Calculated properties

Compound & Space group & Case & Theory & Result \\
\hline
WMo3Se6Te2 & Imm2 & neutral Se vacancy (site 2 of 3), 24-atom cell & DFT-HSE06 & computed max. energy gap near E$_F$ 0.492 eV; computed highest occupied to lowest unoccupied eigenvalue gap 0.492 eV \\
UVC$_2$(100) surface & Pnma & 13.8 Å thick film & DFT-PBEsol & DOS near E$_F$ (about ±0.2 eV) 1.003 states/eV per atom; spin polarisation in the vicinity of the Fermi level 12.90 % \\
BaCuSi & P4/nmm & (100) surface, 6.2 Å film & DFT-r2SCAN & DOS near E$_F$ (about ±0.2 eV) 0.571 states/eV per atom \\
V4AuCuC2 & P-6m2 & neutral V vacancy (site 1 of 2), 32-atom cell, from the pure elements & DFT-PBEsol & formation energy 3.87 eV \\
SiSn(001) surface & P4$_3$22 & film thickness: 7.4 Å, termination: H & DFT-HSE06 & electron affinity (EA) 3.40 eV \\
MnNiN$_2$(110) surface & I$\bar{4}$2d & 6.0 Å thick film & r2SCAN+rVV10 & work function Φ 5.08 eV \\
Cd2SSe & Pmmn & (001) surface, 7.8 Å film & DFT (LDA) & DOS near E$_F$ (about ±0.2 eV) 0.095 states/eV per atom \\
CrGaS3 & Cmc21 & - & vdW-DF2 & volume 21.2 Å3/atom \\
Re$_2$SSe$_2$Te & P$\bar{1}$ & - & rVV10 & K$_0$ 51 GPa \\
BaCuS2 & P4/mmm & - & SevenNet-0 (machine-learned potential) & Hill shear modulus 20.47 GPa; Young's modulus E in the Hill approximation 54.01 GPa; elastic constant C$_{11}$ 97.37 GPa; elastic constant C$_{12}$ 49.24 GPa; elastic constant C$_{13}$ 22.42 GPa; elastic constant C$_{33}$ 76.22 GPa \\
MgB$_2$C$_2$(001) surface & Pnnm & 5.5 Å thick film & r2SCAN+D3(BJ) & electron affinity (EA) 3.77 eV \\
IrPt$_4$Ni$_7$ & P$\bar{3}$m1 & Ni-site Co ($\mathrm{Co_{Ni}}$) (site 1 of 4), 3.57% Co substitution & DFT-r2SCAN & DOS near E$_F$ (about ±0.4 eV) 0.950 states/eV per atom; spin polarisation in the vicinity of the Fermi level -52.28 %; net μ$_{spin}$ per cell 27.86 μ_B; maximum local spin moment 2.085 μ_B \\